Calculated properties

Formula  Case  Functional  Quadrupolar coupling constant CQ for nitrogen-14 [MHz]  Voronoi spin population of the atom [electrons]
aluminum nitride AlN  Sb-for-N substitution (Sb(N)), charge -1, spin 1/2, about Cs symmetry, nucleus: N with 4 Al at 1.86 to 1.93 Å, 1.93 Å from the atom with the most spin  r2SCAN on HSE06 geometries  -0.73  0.038